ZrCuGa2 (P4/mmm), (001) surface, ending in half a plane of Ga over ZrCu | DFT-r2SCAN | outer atoms move out from slab middle (Ga) -0.14 Å
Ca₃Ga₂O₆ (calcium gallium oxide) (I4/mmm), calcium vacancy (V_Ca) diffusion, ion charge: 2, path: the easiest | HSE06 on a learned potential's paths | migration barrier 0.46 eV
BaLu₂O₄ (barium lutetium oxide) (Fd3̄m), (311) surface plane, terminated by a half layer of Lu, with 2 O beneath, from the bulk band edges | DFT-r2SCAN | ionization potential 4.23 eV
La2GaN3 (C2/c), (010) surface, ending in half a plane of Ga4N2 over La2N3 | DFT-r2SCAN | tensile surface stress averaged over directions 1.3 N/m